First-principles data

[TPSS] NaAgO [Pmmm], 1 + 1 superlattice (remark: doubtful: it includes the strain energy of another functional's geometry): E_form = -0.67 eV atom⁻¹
[r2SCAN] Mg3Zn3SSe5 [Cm], 2 + 2 superlattice: E_form = -1.17 eV atom⁻¹
[LDA] PdNiPt2Ge4 [Pm], (1,1) superlattice: E_form = -0.48 eV atom⁻¹
[LAK] Pt2S2SeTe [Pm] (remark: doubtful: it includes the strain energy of another functional's geometry): E_form = -0.34 eV atom⁻¹
[PET-OMat-S (machine-learned potential)] SnCuAg2 [Pm]: E_form = 0.04 eV atom⁻¹
[PBEsol] PdNiSeTe [P3m1]: E_form = -0.19 eV atom⁻¹
[PBEsol] FeCoNi [I4mm]: E_form = 0.01 eV atom⁻¹
[MACE-MPA-0 (machine-learned potential)] Co8RuPd [P2/c], (2,2) superlattice: E_form = 0.11 eV atom⁻¹
[r²SCAN+SOC] SnIn3Pd2Au2 [Pmm2] (remark: doubtful: it includes the strain energy of another functional's geometry): E_form = -0.34 eV atom⁻¹
[PBE] GaAlNP [Pm], (3,3) superlattice: E_form = -0.41 eV atom⁻¹
[AM05] Zr2Hf2H7O [Cmm2], (1,1) superlattice (remark: doubtful: it includes the strain energy of another functional's geometry): E_form = -0.95 eV atom⁻¹
[r2SCAN] Bi2Zn [I4/mmm]: E_form = 0.22 eV atom⁻¹
[MACE-MPA-0+D3(BJ) (machine-learned potential)] In6P5As [Cm]: E_form = -0.18 eV atom⁻¹
[r2SCAN] ZrHfS2SeTe [Cm], (1,1) superlattice (remark: doubtful: it includes the strain energy of another functional's geometry): E_form = -1.54 eV atom⁻¹
[LDA] LaSrGe4 [P6/mmm], (2,2) superlattice: E_form = -0.60 eV atom⁻¹
[SevenNet-0 (machine-learned potential)] MoTaZr [Cmmm], (1,1) superlattice: E_form = 0.02 eV atom⁻¹